Calculated properties

alpha-Al2O3 in R-3c, N on O's site next to interstitial Cu, charge -1, spin 1/2, about C1 symmetry, nucleus: O with 4 Al at 1.87 to 1.99 Å, 1.91 Å from the atom with the most spin
functional: PBEsol on HSE06 geometries
remark: this charge is never the stable one
isotropic ¹⁷O hyperfine coupling a: -30.9 MHz
axial ¹⁷O hyperfine coupling b (A∥ = a + 2b): -1.52 MHz
quadrupole coupling eQVzz/h of ¹⁷O: 2.63 MHz
net spin on the atom (in its Voronoi cell): 0.014 electrons